Crystal & Symmetry & Method & Net magnetic moment [μB per atom] \\
\hline
CaMn2P2 & P-3m1, trigonal & DFT (PBEsol) & 0.67 \\
SbVN2Cl2 & R3m, rhombohedral & vdW-DF-C09 & 0.04 \\